Cu (111), bare, reaction [CHO2]* + HfCp(NMe2)3 → NMe2* + [CHO2]Hf(C5H5)(NMe2)2* (HfCp(NMe2)3 = (cyclopentadienyl)tris(dimethylamido)hafnium) at a full inhibitor layer of HCOOH (bound by HCOOH → CHO2* + ½ H2; 6.7 per nm²), 1.48 nm² supercell by r2SCAN+rVV10 (remark: a surface atom is drawn up, over an unknown barrier; an unconfirmed saddle) => Bader atomic charge of the Cu atom taking part in the reaction, at the transition state 0.59 e, Bader atomic charge of the O atom taking part in the reaction, at the transition state -1.30 e, Bader atomic charge of the Hf atom taking part in the reaction, at the transition state 2.40 e, Bader atomic charge of the N atom taking part in the reaction, at the transition state -1.06 e